formula & space group & system & functional & remark & result & experimental value \\
\hline
LiYO2 & Pnma & - & r²SCAN & - & self-trapping energy EST of a hole 0.53 eV; self-trapped hole level depth 1.64 eV & - \\
GeOsSe & Pmn2_1, no. 31 & - & r²SCAN+rVV10 & - & shear modulus G 116 GPa; elastic modulus 281 GPa & - \\
La2CuN3 & Immm, no. 71 & (001)-oriented surface & r²SCAN+rVV10 & - & WF 2.68 eV & - \\
MgZnGeSeBrCl3 & P3m1, no. 156 & - & r²SCAN & - & shear modulus G 9 GPa; elastic modulus 24 GPa & - \\
KBa2PCl2 & P6_3/mmc, no. 194 & (0001)-oriented surface & G₀W₀@r²SCAN, with the vacuum from r²SCAN & - & IP (G0W0) 1.93 eV; EA (G0W0) -0.70 eV & - \\
Hf2Ag2N & P-3m1, no. 164 & - & r²SCAN & - & formation enthalpy -0.70 eV atom⁻¹ & - \\
BaLa2Ga5 & R-3m, no. 166 & - & r²SCAN+rVV10 & - & calculated density 5.86 g/cm³; decomposition energy ΔEd (compound minus competing phases) 12 meV per atom; cohesive energy (E_coh) 3.96 eV atom⁻¹; density of states at the Fermi level 0.56 per eV per atom & - \\
BeGaAsTe & R3m, no. 160 & - & r²SCAN+rVV10 & - & net magnetic moment μ 0.00 Bohr magnetons per atom & - \\
lithium gallate (LiGaO2) & Pmc2_1, no. 26 & - & HSE06 & - & calculated E_gap 4.99 eV & LiGaO2 (Pna21): band gap = 5.2 eV \\
GaSCl & P3m1 & - & r²SCAN+D4 & - & net magnetic moment μ 0.00 Bohr magnetons per atom & - \\
Li3La2As3 & P6_3/mcm, no. 193 & - & HSE06 & - & calculated Eg^dir 0.97 eV & - \\
La5Nd2O10 & P6_3/mmc, no. 194 & - & r²SCAN & - & calculated density 6.80 g/cm³ & - \\
VFe3Co4 & R-3m, no. 166 & - & r²SCAN & - & square root of the Fermi-surface average of v_F² 3.83 10⁵ m/s; plasma frequency for light polarized along a 3.39 eV; ωp,b 3.39 eV; ωp,c 3.45 eV & - \\
Sr2Si3O8 & P21 & - & HSE06 & - & formation enthalpy -3.06 eV atom⁻¹ & - \\
calcium nitride (Ca3N2) & P-1, no. 2 & - & r²SCAN & - & calculated density 2.61 g/cm³; decomposition energy ΔEd (compound minus competing phases) 87 meV per atom; cohesive energy (E_coh) 4.03 eV atom⁻¹ & Ca3N2 (γ, orthorhombic): density = 2.73 g/cm³ (theoretical (X-ray) density) \\
CsV8MoSn6Sb5 & Cmmm, no. 65 & - & a learned potential, on a structure that the potential relaxed and DFT didn't & - & V_MLIP (MLIP-relaxed geometry, not DFT-relaxed) 22.64 Å³ per atom; energy of formation ΔEf from a machine-learned interatomic potential at the geometry optimized with that potential rather than DFT -0.228 eV atom⁻¹; ΔE_MLIP vs. competing phases (MLIP-relaxed, not DFT-relaxed) 24 meV per atom & - \\
InHF2 & Pnma & - & HSE06 & - & calculated E_gap 3.16 eV & - \\
AgZnGaS3 & C222_1, no. 20 & (110)-oriented surface & r²SCAN & - & surface energy γ 0.45 J m⁻² & - \\
Sc2VRe3 & R-3m, no. 166 & (01-12)-oriented surface & r²SCAN & - & surface energy γ 2.77 J m⁻² & - \\
HgAu2SnTe4 & I-42m, no. 121 & - & r²SCAN+rVV10 & - & formation enthalpy -0.07 eV atom⁻¹ & - \\
Li6AlTa24Se49 & Cm & - & r²SCAN+D4 & - & calculated density 6.67 g/cm³; decomposition energy ΔEd (compound minus competing phases) 46 meV per atom; density of states at the Fermi level 0.35 per eV per atom & - \\
La4YAu2Bi & P2_12_12_1, no. 19 & - & r²SCAN+rVV10 & - & calculated density 8.37 g/cm³; decomposition energy ΔEd (compound minus competing phases) 70 meV per atom; cohesive energy (E_coh) 4.67 eV atom⁻¹; density of states at the Fermi level 0.93 per eV per atom & - \\
Cs2B3ON3 & P321, no. 150 & - & r²SCAN & - & V/N 18.7 Å³ per atom & - \\
Mg11Zn4VSe16 & I4/mmm, no. 139 & (001)-oriented surface & r²SCAN & - & surface energy γ 0.41 J m⁻² & - \\
CsAgHfS3 & Cmcm, no. 63 & - & HSE06 & - & calculated Eg^dir 1.86 eV; calculated band gap with SOC 1.85 eV; calculated density 5.58 g/cm³; decomposition energy ΔEd (compound minus competing phases) 49 meV per atom & - \\
fcc lanthanum & Fm-3m, no. 225 & (111)-oriented surface & r²SCAN & - & surface energy γ 0.73 J m⁻² & - \\
Cu2MgSiS4 & I-4 & - & HSE06 & - & net magnetic moment μ 0.00 Bohr magnetons per atom & - \\
ScAl3O6 & Pna2_1, no. 33 & (010)-oriented surface & r²SCAN & a learned potential puts a cut that couldn't be used 0.37 J/m² lower & ionization potential (semilocal DFT) 8.81 eV; semilocal EA 3.21 eV & - \\
Sr3Bi4O9 & P3, no. 143 & - & HSE06 & - & calculated E_gap 2.94 eV & - \\
SrCaCrF7 & Pnma, no. 62 & - & r²SCAN+U & - & shear modulus G 28 GPa; elastic modulus 73 GPa & - \\
Pb2La2O7 & Fd-3m, no. 227 & - & HSE06 & - & calculated Eg^dir 2.14 eV; calculated band gap with SOC 2.10 eV & - \\
HfNiP & Pnma, no. 62 & (210)-oriented surface & r²SCAN & - & r²SCAN adsorption energy E_ads of molecularly adsorbed CH4 -0.32 eV & - \\